Calculated properties

Calculations on the reaction O-H* + Hf(NMe2)4 → O-Hf(NMe2)3* + HNMe2 (Hf(NMe2)4 = tetrakis(dimethylamido)hafnium) at a full inhibitor layer of phenylphosphonic acid (bound by PhPO3H2 + OH* → PC6H5O3* + H* + H2O; 3.3 per nm²) on amorphous HfO2 with 6.7 OH per nm² (1.19 nm² cell, gas at 10 Pa) with transition-state theory on rev-vdW-DF2//r²SCAN+rVV10 (remark: not checked against measurements; a lower path may exist; a surface atom is drawn up, over an unknown barrier; one patch of a glass that a learned potential made; with estimated vibrations) yield a log10 of the net turnover frequency in s⁻¹ at 150 °C, neglecting competing reactions of -28.5, a log10 of the net turnover frequency in s⁻¹ at 250 °C, neglecting competing reactions of -24.1 and a log10 of the net turnover frequency in s⁻¹ at 350 °C, neglecting competing reactions of -21.1.

With transition-state theory on rev-vdW-DF2//r²SCAN+rVV10, we obtain for the reaction [C4H9S]* + HfCl4 → Cl* + [C4H9S]HfCl3 at a full inhibitor layer of butanethiol (bound by BuSH → C4H9S* + ½ H2; 5.3 per nm²) on tungsten (110) surface with an ordered (2×1) oxygen adlayer in three-fold hollows at half-monolayer coverage (1.70 nm² cell, gas at 10 Pa) (remark: not checked against measurements; from a constrained structure, not a true saddle; the final products' energy is unknown; with estimated vibrations) a log10 of the net turnover frequency in s⁻¹ at 150 °C, neglecting competing reactions of -49.6, a log10 of the net turnover frequency in s⁻¹ at 250 °C, neglecting competing reactions of -40.2 and a log10 of the net turnover frequency in s⁻¹ at 350 °C, neglecting competing reactions of -33.8.

With transition-state theory on rev-vdW-DF2//r²SCAN+rVV10, we obtain for the reaction [C11H19O2]* + Ru(EtCp)2 → EtCp* + [C11H19O2]Ru(EtCp)* (Ru(EtCp)2 = bis(ethylcyclopentadienyl)ruthenium) at a full inhibitor layer of 2,2,6,6-tetramethyl-3,5-heptanedione (enol) (bound by Hthd → C11H19O2* + ½ H2; 1.7 per nm²) on bare TiN(100) (1.78 nm² cell, gas at 10 Pa) (remark: not checked against measurements; from a constrained structure, not a true saddle; its electronic state is in doubt; the final products' energy is unknown; with estimated vibrations) a log10 of the net turnover frequency in s⁻¹ at 150 °C, neglecting competing reactions of -70.3, a log10 of the net turnover frequency in s⁻¹ at 250 °C, neglecting competing reactions of -57.1 and a log10 of the net turnover frequency in s⁻¹ at 350 °C, neglecting competing reactions of -48.0.

With transition-state theory on r²SCAN+rVV10, we obtain for the reaction Mo(PhEt)2 → Mo(PhEt)* + PhEt (Mo(PhEt)2 = bis(ethylbenzene)molybdenum) on α-cristobalite SiO2(101) with 4.9 single silanols per nm² (1.63 nm² cell, gas at 10 Pa) (remark: this method missed its lab check on sticking probabilities; a lower path may exist; the adsorbed product is no minimum; the products lie above the transition state) a log10 of the net turnover frequency in s⁻¹ at 150 °C, neglecting competing reactions of -23.9, a log10 of the net turnover frequency in s⁻¹ at 250 °C, neglecting competing reactions of -18.6, a log10 of the net turnover frequency in s⁻¹ at 350 °C, neglecting competing reactions of -15.0 and a log10 of the net turnover frequency in s⁻¹ at 450 °C, neglecting competing reactions of -12.6.

Calculations on the reaction Ge-H* + Ru(tmm)(CO)3 → Ge-Ru(CO)3(tmm·H)* (Ru(tmm)(CO)3 = tricarbonyl(trimethylenemethane)ruthenium) on Ge(100)-(2×1), with one H on each dimer atom (1.28 nm² cell, gas at 10 Pa) with transition-state theory on optB88-vdW//r²SCAN+rVV10 (remark: r2SCAN+rVV10 missed its lab check on sticking probabilities) yield a log10 of the net turnover frequency in s⁻¹ at 150 °C, neglecting competing reactions of -8.9, a log10 of the net turnover frequency in s⁻¹ at 250 °C, neglecting competing reactions of -7.1, a log10 of the net turnover frequency in s⁻¹ at 350 °C, neglecting competing reactions of -5.8 and a log10 of the net turnover frequency in s⁻¹ at 450 °C, neglecting competing reactions of -6.2.

With transition-state theory on ωB97M-V//r²SCAN+rVV10, we obtain for the reaction [C2H5O]* + HfCl4 → Cl* + [C2H5O]HfCl3 at a full inhibitor layer of ethanol (bound by EtOH + OH* → C2H5O* + H2O; 3.4 per nm²), less one molecule per cell, on amorphous MoO3 with 4.1 OH per nm² (a model of molybdenum's native oxide) (1.46 nm² cell, gas at 10 Pa) (remark: not checked against measurements; in the adsorbed product the ligand only bridges to the surface; no saddle was found; one patch of a glass that a learned potential made; other bonds change too; the product can fall back, so it assumes a further step that takes 1 s; the products lie above the transition state; with estimated vibrations) a log10 of the net turnover frequency in s⁻¹ at 150 °C, neglecting competing reactions of 4.2, a log10 of the net turnover frequency in s⁻¹ at 250 °C, neglecting competing reactions of 4.0 and a log10 of the net turnover frequency in s⁻¹ at 350 °C, neglecting competing reactions of 4.0.

With transition-state theory on rev-vdW-DF2//r²SCAN+rVV10, we obtain for the reaction MoH2(PhEt)* + H2 → MoH2(H2)* + PhEt on Si(100)-(2×1), with one H on each dimer atom, carrying the product of Mo(PhEt)2 → Mo(PhEt)* + PhEt (with further changes of bonds) (1.18 nm² cell, gas at 10 Pa) (remark: not checked against measurements; a lower path may exist; a structure isn't fully relaxed; the adsorbed product is no minimum; the precursor's own reaction is doubtful; the products lie above the transition state) a log10 of the net turnover frequency in s⁻¹ at 150 °C, neglecting competing reactions of -24.8, a log10 of the net turnover frequency in s⁻¹ at 250 °C, neglecting competing reactions of -18.4, a log10 of the net turnover frequency in s⁻¹ at 350 °C, neglecting competing reactions of -14.0 and a log10 of the net turnover frequency in s⁻¹ at 450 °C, neglecting competing reactions of -11.0.

Calculations on the reaction O-H* + Hf(MeCp)2Me(OMe) → O-Hf(MeCp)2Me* + MeOH (Hf(MeCp)2Me(OMe) = methoxo(methyl)bis(methylcyclopentadienyl)hafnium) on amorphous InGaZnO4 with 6.9 OH per nm² (1.16 nm² cell, gas at 10 Pa) with transition-state theory on r²SCAN+rVV10 (remark: this method missed its lab check on sticking probabilities; one patch of a glass that a learned potential made; the slab has a lower form; with estimated vibrations) yield a log10 of the net turnover frequency in s⁻¹ at 150 °C, neglecting competing reactions of 4.1, a log10 of the net turnover frequency in s⁻¹ at 250 °C, neglecting competing reactions of 4.1, a log10 of the net turnover frequency in s⁻¹ at 350 °C, neglecting competing reactions of 3.6 and a log10 of the net turnover frequency in s⁻¹ at 450 °C, neglecting competing reactions of 2.7.

With transition-state theory on HSE06-D3(BJ)//r²SCAN+rVV10, we obtain for the reaction Ru(C5H5)* + H2 → RuH* + CpH on amorphous WO3 with 4.1 OH per nm² (a model of tungsten's native oxide), carrying the product of O-H* + RuCp2 → O-Ru(C5H5)* + CpH (1.46 nm² cell, gas at 10 Pa) (remark: not checked against measurements; its electronic state is in doubt; one patch of a glass that a learned potential made; the precursor's own reaction is doubtful; the product can fall back, so it assumes a further step that takes 1 s; with estimated vibrations) a log10 of the net turnover frequency in s⁻¹ at 150 °C, neglecting competing reactions of -13.4, a log10 of the net turnover frequency in s⁻¹ at 250 °C, neglecting competing reactions of -13.0, a log10 of the net turnover frequency in s⁻¹ at 350 °C, neglecting competing reactions of -12.8 and a log10 of the net turnover frequency in s⁻¹ at 450 °C, neglecting competing reactions of -12.6.

Calculations on the reaction HfCp(NMe2)3 → C11H22HfN3* + H* (by C-H scission; HfCp(NMe2)3 = (cyclopentadienyl)tris(dimethylamido)hafnium) at a full inhibitor layer of benzenethiol (bound by PhSH → C6H5S* + ½ H2; 1.9 per nm²) on bare Ru(0001) (1.57 nm² cell, gas at 10 Pa) with transition-state theory on rev-vdW-DF2//r²SCAN+rVV10 (remark: not checked against measurements; assumes that the H is carried off; the inhibitors move aside, over an unknown barrier; with estimated vibrations) yield a log10 of the net turnover frequency in s⁻¹ at 150 °C, neglecting competing reactions of -11.5, a log10 of the net turnover frequency in s⁻¹ at 250 °C, neglecting competing reactions of -10.6 and a log10 of the net turnover frequency in s⁻¹ at 350 °C, neglecting competing reactions of -10.0.

Calculations on the reaction AlMe2(OiPr) → AlMe(OiPr)* + Me* (AlMe2(OiPr) = isopropoxodimethylaluminium) on OH-terminated disordered RuO2 layer on Ru(0001) at 3.8 OH/nm², modelling native ruthenium oxide (1.57 nm² cell, gas at 10 Pa) with transition-state theory on r²SCAN+rVV10 (remark: this method missed its lab check on sticking probabilities; a higher saddle may lie on the way; a lower, reacted state exists; a structure isn't fully relaxed; one patch of a glass that a learned potential made; the adsorbed molecule has a nearly broken bond; the product can fall back, so it assumes a further step that takes 1 s; the reference surface relaxed to a lower form) yield a log10 of the net turnover frequency in s⁻¹ at 150 °C, neglecting competing reactions of 4.2, a log10 of the net turnover frequency in s⁻¹ at 250 °C, neglecting competing reactions of 3.7, a log10 of the net turnover frequency in s⁻¹ at 350 °C, neglecting competing reactions of 3.2 and a log10 of the net turnover frequency in s⁻¹ at 450 °C, neglecting competing reactions of 2.8.

Calculations on the reaction [C6H12BO2]* + Ru(tmm)(CO)3 → [C6H12BO2]Ru(tmm)(CO)2* + CO (Ru(tmm)(CO)3 = tricarbonyl(trimethylenemethane)ruthenium) at a full inhibitor layer of pinacolborane (bound by HBpin + H* → BC6H12O2* + H2; 1.7 per nm²), less one molecule per cell, on amorphous Si3N4 with 4.3 NH2 and 4.3 NH per 100 Å² of surface (1.16 nm² cell, gas at 10 Pa) with transition-state theory on optB88-vdW//r²SCAN+rVV10 (remark: not checked against measurements; its edge-sharing tetrahedra may be unusually reactive; one patch of a glass that a learned potential made; the slab has a lower form; with estimated vibrations) yield a log10 of the net turnover frequency in s⁻¹ at 150 °C, neglecting competing reactions of -13.0, a log10 of the net turnover frequency in s⁻¹ at 250 °C, neglecting competing reactions of -10.5 and a log10 of the net turnover frequency in s⁻¹ at 350 °C, neglecting competing reactions of -8.8.